| compound | symmetry | system | theory | remark | result |
|---|---|---|---|---|---|
| Sb4S2SeTe3 | Cm, monoclinic | freestanding sheet, 3 layers | rVV10 | - | calculated band gap 0.00 eV |
| ZrCrAlC (11-20) surface | P-6m2, hexagonal | 6.1 Å film | GGA-PBEsol | - | net magnetic moment 0.27 μB/atom |
| CoPt5 | - | (110)-oriented film, about 8 Å thick ({100} on the underlying cubic axes), with Ir for the outermost Co | HSE06 | - | net magnetic moment 0.60 μB/atom |
| Y3RhGa3Sn2 | P-62m | (10-10) surface, 18.6 Å film | r²SCAN | - | mean distance to the nearest neighbour 2.762 Å; distance between the film's outermost nuclei 17.06 Å; shortest distance between two atoms 2.584 Å |
| CsAgAu2Se2 | C2/m, monoclinic | neutral Au-site vacancy, 36-atom cell, from the pure elements | GGA-PBEsol | - | formation energy 1.02 eV |
| HfTiNbSn (1 1 0) surface | P4mm, tetragonal | 4.9 Å film | HSE06 | - | work function 4.58 eV |
| BaMg2Ge2 (1 0 0) surface | I4/mmm, tetragonal | 4.6 Å film | r2SCAN+SOC | - | work function 2.63 eV |
| Sc2MnGe2 | P4/mbm | - | HSE06 | not the ground state; doubtful: it includes the strain energy of another functional's geometry | formation energy -0.75 eV/atom |
| ZrPtSe2Te2 | P-3m1, trigonal | neutral Pt-site vacancy, 24-atom cell, from the pure elements | r2SCAN+rVV10 | - | formation energy 2.78 eV |
| Al2Te2ClI | P1, triclinic | - | EV93 | - | calculated band gap 2.06 eV |
| La2Zn3Al6 | P-62m, hexagonal | - | GGA-PBEsol | - | formation energy -0.37 eV/atom |
| EuCdPb | P63mc | (11-20) surface, 7.5 Å film | HSE06 | - | calculated band gap 0.00 eV |
| NbO2I | Pnma | sheet, 1 layer | HSE06+D3(BJ) | - | calculated smallest direct gap 1.935 eV |
| Ta2Nb2Ru | I4/mmm, tetragonal | Hf atom occupying a Ta lattice site, 1 in 10 | MACE-MPA-0 (machine-learned potential) | - | substitution energy -0.26 eV |
| UCu4Al8 | I4/mmm, tetragonal | neutral U-on-Al antisite defect (12-fold site), 26-atom cell | GGA-PBEsol | - | mean outward shift of the defect site's first shell of neighbours 0.030 Å; largest shift of a host atom 0.386 Å |
| LiBa2RuO6 | Fm-3m | (110) surface, 11.3 Å film | SevenNet-0 (machine-learned potential) | - | surface energy 0.52 J/m2 |
| Os2B3 | P63/mmc | - | optB88-vdW | - | density of states within about 0.4 eV of the Fermi level 0.186 states/eV per atom |
| HfTi4MoSi4 | P4/m | - | r²SCAN | - | formation energy -0.77 eV/atom |
| La2Ni2Ga | P4/mbm | (100) surface, 3.6 Å film | GGA-PBEsol | - | surface energy 1.13 J/m2 |
| ZrTaAg (1 0 0) surface | P4/nmm, tetragonal | 6.8 Å film | TASK | - | calculated band gap 0.00 eV |
| CaNiSiGe2 | I4mm | (100) surface, 8.4 Å film | LDA | doubtful: it includes the strain energy of another functional's geometry | surface energy 1.09 J/m2 |
| Tl5BiTe4 | C2/m | (110) surface, 8.8 Å film | r²SCAN | - | surface energy 0.23 J/m2 |
| Sc4IrCu2Al (10-10) surface | R-3m, rhombohedral | 4.0 Å film | LDA | - | work function 2.86 eV |
| Ba2AuCu (11-20) surface | R3m, rhombohedral | 11.4 Å film | SevenNet-0 (machine-learned potential) | - | surface energy 0.32 J/m2 |
| Zr2CoGa (0 1 0) surface | P2_1/m, monoclinic | 3.7 Å film | HSE06 | - | calculated band gap 0.00 eV |
| NbAg3 | Fm-3m, cubic | - | r²SCAN | - | density of states within about 0.4 eV of the Fermi level 0.516 states/eV per atom; shear modulus (Hill average) 34.83 GPa; Young's modulus (Hill average) 96.48 GPa; energy of mixing from Nb and Ag in the Im-3m structure 369.3 meV/atom; Poisson's ratio (Hill average) 0.385 |
| Hf2ZrNi | P4/mmm | (110) surface, 8.9 Å film | mBEEF | - | work function 3.70 eV |
| La5As3PSb | Cm, monoclinic | - | MACE-MPA-0 (machine-learned potential) | - | formation energy -1.50 eV/atom |
| BaMgSi | Pnma, orthorhombic | - | r²SCAN | - | lattice constant a 8.226 Å; lattice constant b 4.786 Å; lattice constant c 8.503 Å |
| Ta2Nb6AsP7 | Amm2 | neutral Nb vacancy (site 4 of 4), 32-atom cell | GGA-PBEsol | - | calculated gap between filled and empty levels 0.000 eV |
| Ti2NiZn5 (1 0 0) surface | I4/mmm, tetragonal | 3.8 Å film | r²SCAN | - | net magnetic moment 0.39 μB/atom |
| ordered Cu3In0.5Ga0.5 | P-6m2, hexagonal | - | r²SCAN | - | lattice constant a 5.316 Å; lattice constant c 4.253 Å |